Simulation summary

C26H30Cu2N4O10 (space group P-1) was studied in r2SCAN+rVV10, where its conduction-band density-of-states effective mass equals 15 m₀, its effective DOS Nc (T = 300 K) equals 1.4e+21 cm⁻³, its energy difference from the first conduction band to the next with the same spin equals 1.12 eV, its density of states effective mass of holes equals 21 m₀, its effective density of states for holes at T = 300 K equals 2.5e+21 cm⁻³ and its E(VB) − E(VB−1) in the spin channel of the valence-band maximum equals 0.37 eV.
Ba2YWO6 (space group R-3m) was studied in r2SCAN+U, where its conduction-band density-of-states effective mass equals 1.5 m₀, its effective DOS Nc (T = 300 K) equals 4.8e+19 cm⁻³, its energy difference from the first conduction band to the next with the same spin equals 0.00 eV, its hole effective mass mp* equals 3.2 m₀, its density of states effective mass of holes equals 5.8 m₀ and its effective density of states for holes at T = 300 K equals 3.5e+20 cm⁻³.
NpGa2PbCl8 (space group P2/m, No. 10) was studied in r2SCAN+rVV10, where its conduction-band density-of-states effective mass equals 16 m₀, its effective DOS Nc (T = 300 K) equals 1.6e+21 cm⁻³, its energy difference from the first conduction band to the next with the same spin equals 0.02 eV, its hole effective mass mp* equals 5.6 m₀, its density of states effective mass of holes equals 7.2 m₀ and its effective density of states for holes at T = 300 K equals 4.9e+20 cm⁻³.
vanadium tetrachloride (space group P-1, No. 2) was studied in r2SCAN+U+rVV10, where its conduction-band density-of-states effective mass equals 4.4 m₀, its effective DOS Nc (T = 300 K) equals 2.3e+20 cm⁻³, its energy difference from the first conduction band to the next with the same spin equals 0.01 eV, its ΔE from CBM to opposite-spin CBM equals 0.89 eV, its hole effective mass mp* equals 7.9 m₀ and its density of states effective mass of holes equals 4.2 m₀.
Within r2SCAN meta-GGA, ZrRb2Te3O12 (space group R-3m, No. 166) is found to have a conduction-band density-of-states effective mass of 0.48 m₀, an effective DOS Nc (T = 300 K) of 8.5e+18 cm⁻³, an energy separation to the next conduction band of 2.85 eV, a hole effective mass mp* of 2.9 m₀, a density of states effective mass of holes of 8.2 m₀ and an effective density of states for holes at T = 300 K of 5.9e+20 cm⁻³.
C10H10Cl4N6Zn (space group Cmc21, No. 36) was studied in r2SCAN+rVV10, where its conduction-band density-of-states effective mass equals 16 m₀, its effective DOS Nc (T = 300 K) equals 1.6e+21 cm⁻³, its energy separation to the next conduction band equals 0.00 eV, its hole effective mass mp* equals 11 m₀, its density of states effective mass of holes equals 12 m₀ and its effective density of states for holes at T = 300 K equals 9.8e+20 cm⁻³.
strontium sulfate (space group P6422, No. 181) was studied in r2SCAN meta-GGA, where its conduction-band density-of-states effective mass equals 0.62 m₀, its effective DOS Nc (T = 300 K) equals 1.2e+19 cm⁻³, its energy separation to the next conduction band equals 1.90 eV, its hole effective mass mp* equals 6.7 m₀, its density of states effective mass of holes equals 5.5 m₀ and its effective density of states for holes at T = 300 K equals 3.2e+20 cm⁻³.
Within r2SCAN+rVV10, C16H12Cl2N2S3 (space group C2/c, No. 15) is found to have a conduction-band density-of-states effective mass of 3.3 m₀, an effective DOS Nc (T = 300 K) of 1.5e+20 cm⁻³, an energy separation to the next conduction band of 0.00 eV, a hole effective mass mp* of 3.1 m₀, a density of states effective mass of holes of 6.6 m₀ and an effective density of states for holes at T = 300 K of 4.3e+20 cm⁻³.
Within r2SCAN meta-GGA, PaLuSr2O6 (space group P21/c, No. 14) is found to have a conduction-band density-of-states effective mass of 17 m₀, an effective DOS Nc (T = 300 K) of 1.8e+21 cm⁻³, an energy separation to the next conduction band of 0.00 eV, a hole effective mass mp* of 1.5 m₀, a density of states effective mass of holes of 4.3 m₀ and an effective density of states for holes at T = 300 K of 2.3e+20 cm⁻³.
Np2SrBaO6 (space group Cmmm, No. 65) was studied in r2SCAN meta-GGA, where its conduction-band density-of-states effective mass equals 2.4 m₀, its effective DOS Nc (T = 300 K) equals 9.5e+19 cm⁻³, its energy difference from the first conduction band to the next with the same spin equals 0.04 eV, its hole effective mass mp* equals 2.5 m₀, its density of states effective mass of holes equals 4.0 m₀ and its effective density of states for holes at T = 300 K equals 2e+20 cm⁻³.
Within r2SCAN meta-GGA, InLaBa3O6 (space group R-3c, No. 167) is found to have a conduction-band density-of-states effective mass of 0.80 m₀, an effective DOS Nc (T = 300 K) of 1.8e+19 cm⁻³, an energy separation to the next conduction band of 0.00 eV, a hole effective mass mp* of 3.1 m₀, a density of states effective mass of holes of 4.0 m₀ and an effective density of states for holes at T = 300 K of 2e+20 cm⁻³.
cubic uranium(IV) oxide was studied in r2SCAN+U, where its conduction-band density-of-states effective mass equals 18 m₀, its effective DOS Nc (T = 300 K) equals 2e+21 cm⁻³, its energy difference from the first conduction band to the next with the same spin equals 0.38 eV, its hole effective mass mp* equals 6.0 m₀, its density of states effective mass of holes equals 15 m₀ and its effective density of states for holes at T = 300 K equals 1.5e+21 cm⁻³.